Calculated properties

Calculations on N on O's site in amorphous InGaZnO4 of low density (5.24 g/cm³) (at an O site originally bonded to Ga at 1.86 Å, Ga at 1.90 Å, Zn at 2.03 Å, Zn at 2.27 Å) with HSE06 hybrid DFT (remark: a learned potential made the glass; not checked against measurements, and a related check on crystals missed; a single hole may be bound too weakly; one site in one model; includes a lasting rearrangement of the glass) yield a (+/0) defect level below the bottom of the conduction band of 1.54 eV and a (+/0) defect level above the top of the valence band of 0.94 eV.
Calculations on La on Hf's site in HfZrO4 (Pc) (polar orthorhombic phase, Hf and Zr in alternate (001) planes, charge +1, spin 1, about C1 symmetry) with DD-PBE0 on HSE06 geometries (remark: a lower, rearranged state exists; the defect's images may have set the spin's place) yield a total net spin on hafnium atoms of -0.04 electrons, a total net spin on lanthanum atoms of 0.04 electrons, a total net spin on oxygen atoms of 2.02 electrons and a total net spin on zirconium atoms of -0.02 electrons.
With DFT (PBEsol), we obtain for a phosphorus interstitial in wurtzite aluminum nitride (#186) (in the lowest form on its migration path) (remark: not checked against measurements) a lowest principal elastic dipole moment at charge -1 and EF = Ev (positive sign: defect expands the lattice) of 18.9 eV, a P2 (principal elastic dipole components ordered P1 ≤ P2 ≤ P3, positive = expansive), q = -1, EF = E_VBM of 31.1 eV and a highest elastic dipole principal value for the defect with charge -1, Fermi level at the top of the valence band (expansion positive) of 31.2 eV.
With optB88-vdW//rev-vdW-DF2, we obtain for the reaction Rh(acac)(CO)2* → Rh(CH3C(O)CHC(CH2)O)(CO)2* + H* on Rh(111) precovered with 10.2 O per nm² (1.57 nm² cell, acac: acetylacetonate) (remark: the same calculation in rev-vdW-DF2 missed its lab check on clean surfaces' barriers) a transition-state energy relative to the adsorbed reactant of 1.61 eV and an ETS − E(gas-phase reactant) of 0.21 eV.
With harmonic transition-state theory on rev-vdW-DF2, we obtain for the reaction Ti(NH)Br2* → TiNBr2* + H* on N/Ti-terminated TiN(100) (remark: this method missed its lab check on barriers) a log10 kf(200 °C) in s⁻¹ of 0.4, a log10 kf(300 °C) in s⁻¹ of 2.5, a log10 kf(400 °C) in s⁻¹ of 3.9 and a log₁₀(k_−1/s⁻¹), reverse step, per site with θ = 1 for each reacting adsorbate, T = 300 °C of 8.6.
With r²SCAN+rVV10, we obtain for a free-standing (001) film of 2 cation layers cut from monoclinic (P21/c) ZrO2 (in-plane lattice relaxed, with areas as cut, bare) (remark: not checked against measurements; the film left that phase as it relaxed, and what it became depends on the search) an average bond length of 2-fold coordinated surface O of 1.96 Å, an avg. Bader charge of surface O (CN = 2) of -1.22 e, an average bond length of 4-fold coordinated surface O of 2.23 Å and an avg. Bader charge of surface O (CN = 4) of -1.38 e.
Calculations on gaseous H3PO3 (name: phosphonic acid) with ωB97M-V without VV10//ωB97X-D3(BJ) yield a dipole moment of 1.61 D and a mean static electronic polarisability of 5.21 Å3.
Calculations on a substitutional lead impurity at the carbon site in 3C-silicon carbide (#216) with r²SCAN with HSE06 band edges (remark: such peaks were too low in GaN) yield a vertical emission energy for radiative hole capture by the 0 state of 0.97 eV.